Simulation summary

compound  symmetry  case  functional  work function [eV]
Hf-Pd-Ag-Al compound HfPdAgAl  F4̄3m, No. 216  (110) surface plane, 11.4-Å-thick slab  DFT-PBEsol  4.3